scalar-relativistic LDA gives a free pair of neutral carbon and copper atoms (state: lowest found, energy reference: free atoms) (remark: not checked against measurements) an E_int at R = 0.9 Å of 32.38 eV, an E_int at R = 1 Å of 18.16 eV, an E_int at R = 1.1 Å of 9.324 eV, an E_int at R = 1.2 Å of 3.783 eV, an E_int at R = 1.3 Å of 0.377 eV and an E_int at R = 1.4 Å of -1.706 eV.
r2SCAN-D4//ωB97X-D3(BJ) predicts that the gas-phase dissociation AlHF → AlF + H (remark: not checked against measurements) has a bond dissociation energy D_0 of 1.64 eV.
HSE06 predicts that C_O accompanied by added H near the interface of an a-SiO2 layer on a-InGaZnO4 (model #2) (1.7 Å from interface 1 on the amorphous SiO2 side) (remark: one site in one model; the passivant doesn't stay bonded at the defect; includes a wider rearrangement of the stack; an unsure charge correction; this method missed its lab check) has an E(+4/+3) − EV, with EV of amorphous InGaZnO4 of 1.05 eV.
one-shot HSE06 on r2SCAN+rVV10 orbitals and geometries gives a free-standing (100) film of 6 cation layers cut from polar orthorhombic (Pca21) Hf0.5Zr0.5O2 (polar axis c, Hf and Zr in alternate planes, with 2 HF taken up on each face per 26 Å² cell) (remark: not checked against measurements) a surface energy σ (mean of both faces, relative to the crystal and free HF at 0 K) of -0.80 J/m², a formation energy relative to monoclinic P21/c bulk and gas-phase HF at 0 K of -146.6 meV per cation, a total energy of the corresponding bulk phase relative to the bulk m-phase (P21/c) of 66.1 meV per cation and a total-energy change on adsorption per HF added to the pristine slab (negative if stabilizing) of -1.793 eV.
a collision-limit estimate on PBE0-D3(BJ) gives the gas-phase reaction SiCl3(Me-amd) → SiCl3 + Me-amd (Me-amd: N,N'-dimethylacetamidinato) (remark: not checked against measurements) a maximum possible log10 k∞ at 200 °C, k∞ in s⁻¹ of -24.6, a maximum possible log10 k∞ at 300 °C, k∞ in s⁻¹ of -16.7 and a maximum possible log10 k∞ at 400 °C, k∞ in s⁻¹ of -11.2.
harmonic transition-state theory on rev-vdW-DF2 predicts that AlFI3* dissociation to AlFI2* + I* on the (110) face of the γ phase of TiAl, Al-terminated (remark: this method missed its lab check on barriers) has a log10 k_fwd (s⁻¹) at 200 °C of 7.5, a log10 k_fwd (s⁻¹) at 300 °C of 8.4, a log10 k_fwd (s⁻¹) at 400 °C of 9.0 and a log10 of the reverse rate constant in s⁻¹ at 300 °C, per site at unit coverages of 2.4.
rev-vdW-DF2 gives the CH3NCH2 adsorbate on the Si termination of TiSi(210) (axis convention b < c < a) a shortest adsorbate-to-substrate C–Ti bond distance of 2.28 Å, a shortest adsorbate-to-substrate H–Ti bond distance of 2.11 Å, a shortest adsorbate-to-substrate N–Si bond distance of 1.87 Å, a shortest adsorbate-to-substrate N–Ti bond distance of 2.12 Å, a longest intra-adsorbate C-H bond length of 1.13 Å and a longest intra-adsorbate C-N bond length of 1.47 Å.
HSE06 predicts that an interstitial Au atom (Au_i) in cubic In2O3 (remark: a lower state may be missing; spin-orbit coupling matters here, and is left out; less sure for a partly filled d or f shell; a charge may not be stable; the carriers may be the host's own; the host's gap may be too narrow; this method missed its lab check) has a transition level ε(4+/3+) measured from the VBM of 0.23 eV and a transition level ε(4+/3+) measured down from the CBM of 2.37 eV.
r2SCAN+rVV10 predicts that w-Al0.75Sc0.25N with 6.25% Si and 2.08% compensating vacancies on the cation sublattice ((0001) film, -1% epitaxial strain, one Al32Sc12Si3N48 SQS supercell) has a volume per cation site of 22.07 Å^3, an axial ratio of 1.585, an average internal cell parameter u, in units of c of 0.3886 and a mean of the two in-plane normal stresses (positive in tension) of -3.7 GPa.
rev-vdW-DF2 predicts that NH3(ads) on HfN(100), mixed Hf–N termination (cell cross-section 1.03 nm^2) (remark: not checked against measurements; the program warned about an electronic state) has a mean adsorption energy (per adsorbate, negative for favorable adsorption) at a surface density of 6.8 nm⁻² of -0.99 eV, a mean adsorption energy (per adsorbate, negative for favorable adsorption) at a surface density of 7.8 nm⁻² of -0.94 eV, a mean adsorption energy (per adsorbate, negative for favorable adsorption) at a surface density of 8.8 nm⁻² of -0.86 eV and a mean adsorption energy (per adsorbate, negative for favorable adsorption) at a surface density of 9.7 nm⁻² of -0.77 eV.
r2SCAN+rVV10 gives the etch step (*O)3SiF + CH3F(g) → (*O)2SiF2 + *OCH3 (CH3F breaking the Si-O back bond) on hydroxylated α-cristobalite SiO2(101) (4.9 OH/nm², single silanols) (supercell cross-section 1.63 nm²) (remark: charges from the smooth valence density) a Bader charge of the reacting Si atom at the transition state of 3.28 e, a Bader charge of the reacting O atom at the transition state of -1.49 e, a Bader charge of the reacting C atom at the transition state of 0.05 e and a Bader charge of the reacting F atom at the transition state of -0.77 e.
B3LYP-D4/C-PCM gives the second transition state in the aqueous cleavage of the Ga-N bond of [Ga(OH)3-NH2]⁻ (a cluster model of GaN in an alkali) by HCl (3 further explicit waters, etchant at 1 mol/L, its parts already together, a path on which the metal first binds the new group; at this point: Ga-N breaks) a Ga–N distance to the leaving group of 2.854 Å and an abs(ν_imag) of 96 cm^-1.